First-principles data

SrCuBiTe3 (space group P21/m) by DFT (PBEsol) -> mean distance from the Sr site to its 10 nearest neighbours 3.423 Å